Computed values

A (010) slab of orthorhombic Ca3MgO4 [Pmmm, #47] (outermost layer CaMgO2, subsurface Ca2O2, from the bulk band edges) was studied in HSE06, where its E_vac − E_CBM equals 0.0 eV.
Within r²SCAN+rVV10, a (40-1) slab of monoclinic AgCuZrTe3 [C2/m, #12] (outermost layer Te, subsurface Cu and Te, from the bulk band edges) is found to have an E_vac − E_CBM of 4.5 eV.
Within r2SCAN, a (110) slab of orthorhombic CaB3O5(OH) [Pna2_1, #33] (outermost layer H, subsurface O and H, from the bulk band edges) is found to have an E_vac − E_CBM of 1.1 eV.
A (01-12) slab of rhombohedral K4CdCl6 [R-3c, #167] (outermost layer a half layer of K, subsurface Cl, from the bulk band edges) was studied in HSE06, where its E_vac − E_CBM equals 0.4 eV.
A (101) slab of tetragonal Ba2OTe [P4/nmm, #129] (outermost layer Te, subsurface Ba, from the bulk band edges) was studied in HSE06, where its E_vac − E_CBM equals 3.0 eV.
A (100) slab of CdTe (outermost layer a half layer of Cd, subsurface Te, from the bulk band edges) was studied in HSE06, where its E_vac − E_CBM equals 4.0 eV. Experiment gives CdTe (zinc blende, F-43m) an electron affinity of 4.28 eV (300 K).
Within HSE06, a (001) slab of triclinic BaFe2(PO4)2 [P1, #1] (outermost layer Fe, subsurface O, from the bulk band edges) is found to have an E_vac − E_CBM of 1.9 eV.
The (20-1) surface of Y2BiGaS6 [P21/m] (ending in S over Bi, from the bulk band edges) was studied in HSE06, where its E_vac − E_CBM equals 4.1 eV.
Within r²SCAN+rVV10, a (10-1) slab of monoclinic Ba2ZnSbP [P2_1/m, #11] (outermost layer Sb, subsurface Ba, from the bulk band edges) is found to have an E_vac − E_CBM of 2.6 eV.
Within HSE06, the (010) surface of Ba5Bi2O10 [Cc] (ending in Ba2O2 over O, from the bulk band edges) is found to have an E_vac − E_CBM of 2.1 eV.
Within HSE06, the (111) surface of Cd2SiO4 [Fddd] (ending in Cd over O, from the bulk band edges) is found to have an E_vac − E_CBM of 3.1 eV.
Within HSE06, a (0001) slab of rhombohedral ZnRhF6 [R-3, #148] (outermost layer 3 F, subsurface Rh, from the bulk band edges) is found to have an E_vac − E_CBM of 8.1 eV.
Within HSE06, the (100) surface of Be2TeSe [P-4m2] (ending in BeSe over BeTe, from the bulk band edges) is found to have an E_vac − E_CBM of 3.1 eV.
Within HSE06, the (110) surface of CuSi2P3 [Cc] (ending in Cu over P and Cu, from the bulk band edges) is found to have an E_vac − E_CBM of 3.8 eV.
Within HSE06, a (10-1) slab of β-K2Hg3Ge2S8 (outermost layer 2 S, subsurface 2 S and Ge, from the bulk band edges) is found to have an E_vac − E_CBM of 3.8 eV.
Within r2SCAN, a (110) slab of tetragonal MgCdGe2P4 [I-4, #82] (outermost layer P, subsurface MgGe, from the bulk band edges) is found to have an E_vac − E_CBM of 3.6 eV.
Within r²SCAN+rVV10, a (101) slab of orthorhombic Rb2AgCl3 [Pnma, #62] (outermost layer Ag, subsurface 2 Cl, from the bulk band edges) is found to have an E_vac − E_CBM of 2.8 eV.
Within r²SCAN+rVV10, a (001) slab of orthorhombic Ba2HgS3 [Pnma, #62] (outermost layer Ba, subsurface S, from the bulk band edges) is found to have an E_vac − E_CBM of 2.6 eV.
A (101) slab of orthorhombic KPrF4 [Pnma, #62] (outermost layer F, subsurface a half layer of F, K, a half layer of F and Pr, from the bulk band edges) was studied in HSE06 (remark: 4f levels left out), where its E_vac − E_CBM equals -0.1 eV.
A (010) slab of orthorhombic GeNF [Cmc2_1, #36] (outermost layer F, subsurface Ge, from the bulk band edges) was studied in r²SCAN+rVV10, where its E_vac − E_CBM equals 5.7 eV.
A (101) slab of orthorhombic CaY2O4 [Pnma, #62] (outermost layer O (out of YO), subsurface O, Y (out of YO) and Ca, from the bulk band edges) was studied in r2SCAN, where its E_vac − E_CBM equals 1.7 eV.
A (110) slab of kesterite Ag2ZnSiSe4 (outermost layer a half layer of AgZn, subsurface Se, from the bulk band edges) was studied in HSE06, where its E_vac − E_CBM equals 4.2 eV.
The (10-11) surface of NdFe3(BO3)4 [R32] (ending in O over O and B, from the bulk band edges) was studied in r²SCAN+U (remark: 4f levels left out), where its E_vac − E_CBM equals 4.3 eV.
A (100) slab of krauskopfite (BaSi2O4(OH)2·2H2O) (outermost layer H, subsurface a half layer of O2H2 and OH, from the bulk band edges) was studied in r2SCAN, where its E_vac − E_CBM equals 1.0 eV.
Within HSE06, a (010) slab of monoclinic AgInTeSe [Cc, #9] (outermost layer Ag, subsurface InTeSe, from the bulk band edges) is found to have an E_vac − E_CBM of 4.7 eV.
A (001) slab of triclinic Y5GaS9 [P-1, #2] (outermost layer S, subsurface S and Y, from the bulk band edges) was studied in HSE06, where its E_vac − E_CBM equals 3.5 eV.
A (010) slab of monoclinic C12H8Cl2FeN4 [P2_1/c, #14] (outermost layer N, subsurface H, CH, N and C, from the bulk band edges) was studied in r²SCAN+rVV10, where its E_vac − E_CBM equals 4.1 eV.
Within HSE06, the (01-12) surface of CdCN2 [R-3m] (ending in N over CdC, from the bulk band edges) is found to have an E_vac − E_CBM of 2.1 eV.
The (110) surface of MgHgSi2As4 [I-4] (ending in As over MgSi, from the bulk band edges) was studied in HSE06, where its E_vac − E_CBM equals 3.8 eV.
A (010) slab of monoclinic K3CeP2S8 [P2_1/c, #14] (outermost layer K, subsurface K and S, from the bulk band edges) was studied in r²SCAN+rVV10, where its E_vac − E_CBM equals 2.7 eV.
A (110) slab of tetragonal Be2GeSiN4 [I-4, #82] (outermost layer BeGeN2, subsurface BeSiN2, from the bulk band edges) was studied in HSE06, where its E_vac − E_CBM equals 2.5 eV.
The (001) surface of BaMoO3 [C2221] (ending in BaO3 over Mo, from the bulk band edges) was studied in r²SCAN+U, where its E_vac − E_CBM equals 1.9 eV.